DFT results

We ran PET-OMat-S (machine-learned potential) on SrCoRh<sub>4</sub>P<sub>2</sub> [Immm] and found that its bulk modulus B<sub>0</sub> is 147 GPa.

We ran MEAM (force field) on the (100) surface of Pd7Cu5 [C2/m] (7.2 Å film) (remark: doubtful: the cells may differ in a second way, such as a distortion that only some of them made, so their differences needn't come from the stated change) and found that its surface energy per unit area is 1.3 J/m^2.